Computed values

rSCAN run on lanthanum ruthenium aluminum oxide (La₂RuAlO₆) [R3̄, rhombohedral] finished: total magnetic moment per atom = 0.10 Bohr magnetons per atom
PBEsol run on magnesium iron oxide (MgFeO₂) [Pmmm, orthorhombic] finished: total magnetic moment per atom = 0.00 Bohr magnetons per atom
HSE06 run on barium manganese silicide (BaMn₂Si₂) [I4/mmm, tetragonal] (remark: doubtful: it relaxed to a cell whose proportions differ from the given one's by over 8%) finished: total magnetic moment per atom = 0.00 Bohr magnetons per atom
r2SCAN run on Co-Fe compound Co₁₃Fe₃ [Amm2, orthorhombic] finished: total magnetic moment per atom = 1.95 Bohr magnetons per atom
HSE06 run on K₂MnGeF₆ [R3̄, rhombohedral], -1% equibiaxial strain in (0001) finished: total magnetic moment per atom = 0.50 Bohr magnetons per atom
PBEsol run on Cr-Hf compound Cr₃Hf₄ [I4/mmm, tetragonal] finished: total magnetic moment per atom = 0.21 Bohr magnetons per atom
r2SCAN run on lithium barium chromium oxide (Li₂BaCrO₄) [I4̄2m, tetragonal], ↑↑↓↓ spin order finished: total magnetic moment per atom = 0.00 Bohr magnetons per atom
HSE12s run on Ru2Co3Pd2 [C2/m], on the lattice of Fe2Co3Pd2 finished: total magnetic moment per atom = 1.36 Bohr magnetons per atom
rVV10 run on titanium zirconium molybdenum selenide (Ti₂ZrMoSe₈) [C2/m, monoclinic], +3% biaxial strain in (100), no Poisson relaxation finished: total magnetic moment per atom = 0.17 Bohr magnetons per atom
v2-sregTM run on CoNiPt6 [I4/mmm] finished: total magnetic moment per atom = 0.54 Bohr magnetons per atom
rVV10 run on chromium selenide bromide [C2/m, monoclinic], parallel (FM) spin order finished: total magnetic moment per atom = 1.00 Bohr magnetons per atom
PBEsol run on ScCo2Sn [P4/mmm], P4/mmm order with 33% unlike pairs (remark: doubtful: the k-mesh, or the interpolation on it, may be too coarse) finished: total magnetic moment per atom = 0.22 Bohr magnetons per atom; vs experiment: ScCo2Sn (Fm-3m): saturation moment per atom 0.255 μB (at 4.2 or 5 K)